DFT results

## TaNbC (space group P3m1)
DFT (LDA) results
N(E) within ~0.2 eV of EF: 0.290 states/eV per atom
mean Fermi velocity ⟨vF⟩: 3.271 10⁵ m/s

## Nb4VC2N3 (space group Cm)
DFT-PBEsol results
N(E) within ~0.2 eV of EF: 0.467 states/eV per atom

## HfNb2VC4 (space group R3m), +1% biaxial strain in the (0001) plane, other dimensions held
rev-vdW-DF2 results
N(E) within ~0.2 eV of EF: 0.431 states/eV per atom
ΔE vs. the undeformed cell: 4.709 meV atom⁻¹
direction-averaged in-plane stress σip (positive for tension): 6.554 GPa

## InTlBi2 (space group P3m1), under 6 GPa
RPBE results
N(E) within ~0.2 eV of EF: 0.057 states/eV per atom